Simulation summary

1. Ni(tmeda)Cl2* + AlH3* → Ni(tmeda)Cl* + AlH3Cl* on the Al/Ni-terminated NiAl(110) surface, tmeda: tetramethylethylenediamine: r2SCAN+rVV10//rev-vdW-DF2 (remark: this method puts whole depositions too far uphill) reaction energy (each species adsorbed separately) -1.33 eV